First-principles data

[r²SCAN] cubic molybdenum in #229, Ga substituting for Mo at the (112) coherent twin boundary (remark: not checked against measurements): segregation energy (on the site nearest the fault plane, negative if bound) = -0.013 eV, segregation energy (on the lowest site near the fault, negative if bound) = -0.173 eV
[PBEsol on rescaled r²SCAN geometries (VASP)] cubic gallium monophosphide in #216, H in an interstitial site at the intrinsic (111) stacking fault, in the q = +1 charge state (remark: not checked against measurements; uncertain by about 0.005 eV from the potential step across the fault): segregation energy (on the lowest site in the fault, negative if bound, from the side of the polar fault on which the guest's energy is lower) = -0.056 eV
[RPBE on r²SCAN geometries] cubic rhodium aluminide in #221, palladium on an aluminum site at an antiphase domain boundary lying on (110), fault vector 1/2[1-11], slid laterally off the ideal configuration (remark: not checked against measurements; the reference site may not be converged): segregation energy (on the site nearest the fault plane, negative if bound) = 0.176 eV
[RPBE on r²SCAN geometries] Re in P63/mmc, Sc on Re's site at the I2 stacking fault on (0001) (remark: not checked against measurements): segregation energy (on the site nearest the fault plane, negative if bound) = -0.645 eV
[r²SCAN (VASP)] hexagonal carborundum in #186, Te substituting for Si at the (0001) stacking fault, (4,1) in Zhdanov notation,, 4H, Zhdanov sequence towards the Si face, q = 0 (remark: not checked against measurements): segregation energy (on the site nearest the fault plane, negative if bound, from the bulk's hexagonal site) = -0.267 eV, segregation energy (on the lowest site near the fault, negative if bound, from the bulk's hexagonal site) = -0.305 eV
[r²SCAN] cubic iridium in #225, substitutional Ca on the Ir site at the (111) intrinsic stacking fault (remark: not checked against measurements): segregation energy (on the site nearest the fault plane, negative if bound) = -0.451 eV
[RPBE on r²SCAN geometries] Ru in Fm-3m, Ge on Ru's site at the coherent twin boundary on (111) (remark: not checked against measurements; the reference site may not be converged): segregation energy (on the site nearest the fault plane, negative if bound) = 0.161 eV, segregation energy (on the lowest site near the fault, negative if bound) = -0.028 eV
[RPBE on r²SCAN geometries] Rh in Fm-3m, Ir on Rh's site at the top of the slip by 1/6[11-2] on (111) (remark: not checked against measurements): segregation energy (on the site nearest the fault plane, negative if bound) = 0.049 eV, segregation energy (on the lowest site near the fault, negative if bound) = -0.010 eV
[PBEsol on rescaled r²SCAN geometries (VASP)] cubic germanium in #227, In substituting for Ge at the (111) coherent twin boundary, in the q = -1 charge state (remark: not checked against measurements): segregation energy (on the site nearest the fault plane, negative if bound) = -0.016 eV
[RPBE on rescaled rev-vdW-DF2 geometries] Cl in place of one Ti atom 2.2 Å below the TiN(100) surface, Cl relaxes off the site (remark: the same calculation in rev-vdW-DF2 missed its lab check on pure metals; metastable, as the impurity lies over 1 eV lower away from the site; reference state: run without spin, though it may be magnetic): segregation energy (from the like site 4.2 Å deep, negative if this site is favored) = 0.64 eV
[r²SCAN+rVV10 on rescaled rev-vdW-DF2 geometries] N in place of one Si atom 3.1 Å below the Si-terminated PtSi(011) surface, axes b < a < c, N relaxes off the site (remark: the same calculation in rev-vdW-DF2 missed its lab check on pure metals; a host atom moved far off its site; metastable, as the impurity lies lower away from the site; reference state: a whole plane shifted sideways, so it may depend on the slab's size): segregation energy (from the like site 5.1 Å deep, negative if this site is favored) = 0.02 eV
[r²SCAN+rVV10 on rescaled rev-vdW-DF2 geometries] In substituting for one Co atom at a depth of 3.0 Å in Co/Si-terminated CoSi(100) (remark: the same calculation in rev-vdW-DF2 missed its lab check on pure metals; the slab may have a lower magnetic state; metastable, as a structure with a displaced host atom lies over 1 eV lower): segregation energy (from the like site 4.3 Å deep, negative if this site is favored) = -0.71 eV
[r²SCAN] cubic copper in #225, substitutional P on the Cu site at the (111) extrinsic stacking fault (remark: not checked against measurements): segregation energy (on the site nearest the fault plane, negative if bound) = -0.132 eV
[r²SCAN+rVV10 on rescaled rev-vdW-DF2 geometries] O in place of one Si atom 3.1 Å below the Ni-terminated δ-Ni2Si(100) surface, axes b < a < c, O relaxes off the site (remark: the same calculation in rev-vdW-DF2 missed its lab check on pure metals): segregation energy (from the like site 3.5 Å deep, negative if this site is favored) = -0.04 eV
[r²SCAN] cubic indium monoarsenide in #216, V_As at the (110) APB, after a lateral shift from the ideal structure, charge state +1 (remark: not checked against measurements; the reference site may not be converged): segregation energy (on the site nearest the fault plane, negative if bound) = -0.717 eV
[PBEsol on rescaled r²SCAN geometries (VASP)] cubic aluminum monophosphide in #216, substitutional Sb on the P site at the (111) intrinsic stacking fault, in the q = 0 charge state (remark: not checked against measurements): segregation energy (on the site nearest the fault plane, negative if bound) = -0.020 eV
[RPBE on r²SCAN geometries] cubic nickel monoaluminide in #221, silicon on an aluminum site at an antiphase domain boundary lying on (112), rigid-body shift (1/2)[11-1] (remark: not checked against measurements): segregation energy (on the site nearest the fault plane, negative if bound) = -0.082 eV, segregation energy (on the lowest site near the fault, negative if bound) = -0.146 eV
[r²SCAN] cubic platinum in #225, He in an interstitial site at the intrinsic (111) stacking fault (remark: not checked against measurements; may be too low, as whole planes slid): segregation energy (on the lowest site in the fault, negative if bound) = -1.287 eV
[HSE06 on r²SCAN geometries] cubic aluminium arsenide in #216, tin on an arsenic site at an antiphase domain boundary lying on (110), after a lateral shift from the ideal structure, charge state -1 (remark: not checked against measurements; the reference site may not be converged): segregation energy (on the site nearest the fault plane, negative if bound) = -0.818 eV
[RPBE on r²SCAN geometries] tetragonal tungsten silicide in #139, Al substituting for W at the (110) stacking fault, rigid-body shift (1/4)[1-11] (remark: not checked against measurements): segregation energy (on the site nearest the fault plane, negative if bound) = -0.214 eV
[PBEsol on rescaled r²SCAN geometries (VASP)] Al in Fm-3m, Rh on Al's site at the intrinsic stacking fault on (111) (remark: not checked against measurements; the reference site may not be converged): segregation energy (on the site nearest the fault plane, negative if bound) = 0.094 eV, segregation energy (on the lowest site near the fault, negative if bound) = -0.070 eV
[RPBE on r²SCAN geometries] hexagonal hafnium metal in #194, Y replacing Hf at the I2 fault, (0001) plane, (remark: not checked against measurements): segregation energy (on the site nearest the fault plane, negative if bound) = 0.043 eV
[r²SCAN] cubic cadmium(II) telluride in #216, substitutional Al on the Cd site at the (111) intrinsic stacking fault, in the q = +1 charge state (remark: not checked against measurements): segregation energy (on the site nearest the fault plane, negative if bound, from the side of the polar fault on which the guest's energy is lower) = 0.012 eV, segregation energy (on the lowest site near the fault, negative if bound, from the side of the polar fault on which the guest's energy is lower) = 0.000 eV
[RPBE on r²SCAN geometries] tetragonal moly disilicide in #139, Al substituting for Si at the (110) stacking fault, rigid-body shift (1/4)[1-11] (remark: not checked against measurements): segregation energy (on the site nearest the fault plane, negative if bound) = -0.113 eV